According to PBEsol, Cu$_{12}$AlTi$_3$ (Fmm2) has a volume per atom of 12.3 A^3/atom.
According to LDA, a 2D sheet of GeP (germanium phosphide) (R$\bar{3}$m) (1-layer) has an electron affinity χ of 4.49 eV.